[DFT (r2SCAN)] V6GaSb [Pm-3]: density of states within about 0.2 eV of the Fermi energy = 1.473 states/eV per atom
[DFT (LDA)] ZnW2Si3 [No. 99]: density of states within about 0.2 eV of the Fermi energy = 0.625 states/eV per atom
[DFT (r2SCAN)] NiZnP [No. 216]: density of states within about 0.2 eV of the Fermi energy = 0.513 states/eV per atom, mean Fermi speed = 5.800 10⁵ m/s, ħω_p (directional average) = 5.923 eV, direction-averaged ρλ = 8.505 10⁻¹⁶ Ω m²
[rSCAN] dimanganese phosphide [No. 140]: density of states within about 0.2 eV of the Fermi energy = 1.067 states/eV per atom
[r2SCAN-L] AuIrSr4 [No. 123]: density of states within about 0.2 eV of the Fermi energy = 0.235 states/eV per atom
[hybrid DFT (HSE06)] Bi4Ga4CdO [No. 160]: density of states within about 0.2 eV of the Fermi energy = 0.050 states/eV per atom
[vdW-DF3-opt1] Mo3S5Te [No. 156]: density of states within about 0.2 eV of the Fermi energy = 0.381 states/eV per atom
[hybrid DFT (HSE06)] HfCrN [P4/nmm]: density of states within about 0.2 eV of the Fermi energy = 0.330 states/eV per atom
[r2SCAN+SOC] Nb4N5 [No. 87], +1.5% uniaxial strain along [100], other dimensions held: density of states within about 0.2 eV of the Fermi energy = 0.216 states/eV per atom
[mBEEF] Zr3TiN4 [Pmm2]: density of states within about 0.2 eV of the Fermi energy = 0.283 states/eV per atom
[SCAN+rVV10] Al2Zr5 [No. 12], at 6 GPa: density of states within about 0.2 eV of the Fermi energy = 0.836 states/eV per atom
[r2SCAN+rVV10] Si2S3 [No. 166]: density of states within about 0.2 eV of the Fermi energy = 0.167 states/eV per atom